Calculated properties

Formula	Symmetry	Functional	Result
CoPtO4	Fdd2	r2SCAN+U	Co–O nearest-neighbor distance 1.89 angstrom; Pt–O nearest-neighbor distance 1.94 angstrom
La3Cu4Ga2	C2/m	DFT (r2SCAN)	Fermi-level density of states 0.75 per eV per atom
Y5Bi2Sb2	Cmce	r2SCAN+rVV10	theoretical band gap 0.00 eV
BaAgAuBi2	P21/m	r2SCAN+rVV10	R(450 nm) 51 %; R(550 nm) 46 %; R(633 nm) 49 %; R(650 nm) 49 %
Y2Rh3Ge	P63/mmc	DFT (r2SCAN)	Rh–Ge nearest-neighbor distance 2.57 angstrom; Y–Rh nearest-neighbor distance 2.94 angstrom
Ba4BiBr3	Cmmm	hybrid DFT (HSE06)	theoretical energy gap including spin-orbit interaction 0.00 eV
SrLaSe2	P4/mmm	r2SCAN+rVV10	La quadrupolar coupling magnitude 5.73 MHz; highest pure quadrupole resonance frequency of lanthanum 1.23 MHz
SrPaMo2O8	I-4	r2SCAN+U shifted to the HSE06 gap	theoretical absorption onset relative to the band gap 0.03 eV; direct optical absorption onset E_onset at 10 μm⁻¹ 1.86 eV; direct contribution to the absorption coefficient at 589 nm 23 per μm; ideal solar cell efficiency for a 0.5 μm thick absorber with direct absorption only 32.0 %
BaLa2Se4	Cmcm	r2SCAN+rVV10 shifted to the HSE06 gap	long-wavelength refractive index 2.44; electronic dielectric constant 5.96; n at 589 nm 2.64; long-wavelength birefringence 0.033; refractive-index anisotropy at 589 nm 0.065; direct optical absorption onset E_onset at 1 μm⁻¹ 2.50 eV
ScHf2N2	Immm	DFT (r2SCAN)	Fermi-level density of states 0.46 per eV per atom
Y2Ru3RhSi4	P-4m2	DFT (r2SCAN)	intraband plasma frequency 4.57 eV; rms electron group velocity at E_F 5.83 ×10⁵ m/s; λ × ρ_0 14.7 ×10⁻¹⁶ Ω m²; lowest Drude plasma frequency 4.06 eV; maximum plasma energy ħω_p 5.46 eV; best-axis ρλ 11.2 ×10⁻¹⁶ Ω m²
MgZrSe3	P21/m	hybrid DFT (HSE06)	theoretical minimum direct energy gap 1.18 eV; theoretical energy gap including spin-orbit interaction 1.09 eV
Y3Ru3Al	Cmcm	DFT (r2SCAN)	Re(ε) at 633 nm -1.6; Im(ε) at 633 nm 23
BOS	P1	r2SCAN+rVV10	K_0 36 GPa
V-phase Ti4Ni4Si7	-	DFT (r2SCAN)	mean atomic volume 12.8 Å3/atom
NiPt8	I4/mmm	DFT (r2SCAN)	magnetic moment 0.00 μ_B/atom
Cr4As3	Cm	DFT (r2SCAN)	Cr–As nearest-neighbor distance 2.53 angstrom
C13H12ClNO2	P-1	r2SCAN+rVV10	mean C Bader volume 9.1 Å³; mean H Bader volume 6.5 Å³; mean O Bader volume 15.9 Å³; mean N Bader volume 15.3 Å³; mean Cl Bader volume 27.9 Å³
C24H22N2O22V2	P-1	r2SCAN+rVV10	electron occupation of the 2p subshell per nitrogen atom 3.3; centre of gravity of the occupied N 2p states with respect to the top of the valence band -5.83 eV; electron occupation of the 1s subshell per hydrogen atom 0.5; centre of gravity of the occupied H 1s states with respect to the top of the valence band -7.83 eV; electron occupation of the 3d subshell per vanadium atom 3.1; centre of gravity of the occupied V 3d states with respect to the top of the valence band -2.12 eV
Ba2Pd6PtSi	C2/m	DFT (r2SCAN)	electronic density of states N(E_F) with SO coupling 0.27 per eV per atom
Cs3RbK4Cl8	R-3m	r2SCAN+rVV10	m*_DOS (electrons) 0.44 m_e; conduction-band effective DOS at 300 K 7.2e+18 cm⁻³; CB1–CB2 separation 0.44 eV; hole eff. mass 6.5 m_e; valence-band density-of-states effective mass 7.2 m_e; effective density of states at the valence band edge at 300 K 4.8e+20 cm⁻³
Ba2Ag5Ga4	Fmmm	DFT (r2SCAN)	width of the hyperbolic frequency range 0.00 eV; mean imaginary part of the interband dielectric function from 800 to 2500 nm 39
Bi3AlO6	Cmc21	GW (G0W0 from r2SCAN)	theoretical minimum direct energy gap 4.32 eV; QP renormalization factor Z_VBM 0.76; spectral weight of the quasiparticle peak at the CBM 0.82; theoretical energy gap including spin-orbit interaction 3.48 eV; theoretical minimum direct band gap with spin-orbit coupling 3.59 eV
La2ScNiRh2Sn3	Amm2	DFT (r2SCAN)	La 5d contribution to N(E_F) in states per eV per La atom 0.62; La 4f contribution to N(E_F) in states per eV per La atom 0.080; Sc 3d contribution to N(E_F) in states per eV per Sc atom 0.68; Ni 3d contribution to N(E_F) in states per eV per Ni atom 0.38; Rh 4d contribution to N(E_F) in states per eV per Rh atom 0.48; Sn 5s contribution to N(E_F) in states per eV per Sn atom 0.025
Au4BiSb	Amm2	DFT (r2SCAN)	principal EFG component V_zz at the Bi site -12.1 ×10²¹ V/m²; Bi quadrupolar asymmetry parameter η_Q 0.21; Bi quadrupolar coupling magnitude 124 MHz; highest pure quadrupole resonance frequency of bismuth 20.5 MHz; principal EFG component V_zz at the Sb site 5.87 ×10²¹ V/m²; Sb quadrupolar asymmetry parameter η_Q 0.58
ScPd6Tl	P4/mmm	DFT (r2SCAN)	electronic density of states N(E_F) with SO coupling 0.55 per eV per atom
Mg3Pt3In2	P63/mcm	DFT (r2SCAN)	L* value 87; colour parameter a* 2; b* (CIELAB color) 10; colour coordinate C* (CIELAB) 10
PbPaVO5	C2/c	DFT (r2SCAN)	opposite-spin valence band edge below the VBM 3.07 eV; fully spin-polarised energy range at the bottom of the conduction band 0.08 eV
RbAg3Br4	I-42m	r2SCAN+rVV10 shifted to the HSE06 gap	n_⊥c (λ = 589 nm) 2.16; n_c(589 nm) 1.93
CsKHfO3	Cmcm	r2SCAN + spin-orbit coupling	spin-splitting energy ΔE (VB) 0.00 meV; α (VB spin splitting) 0.00 eV Å; SOC-induced conduction-band spin splitting 0.00 meV; linear spin-splitting coefficient of the conduction band 0.00 eV Å
TiTa2AlC2	P63/mmc	DFT (r2SCAN)	mean net atomic charge of Ti from Bader analysis 1.74 e; mean net atomic charge of Ta from Bader analysis 1.10 e; mean net atomic charge of Al from Bader analysis -0.12 e; mean net atomic charge of C from Bader analysis -1.91 e
Ca2Zn3Al6	P-62m	DFT (r2SCAN)	mean imaginary part of the interband dielectric function from 800 to 2500 nm 26